DFT results

Compound & Space group & Method & Remark & Heat of formation [eV/atom] \\
\hline
TiIr₂ & Cmcm & SevenNet-0 (machine-learned potential) & doubtful: it relaxed to a cell whose proportions differ from the given one's by over 8% & -0.74 \\
Cd2Sn2PSb3 & C2 & DFT (LDA) & doubtful: it includes the strain energy of another functional's geometry & 0.05 \\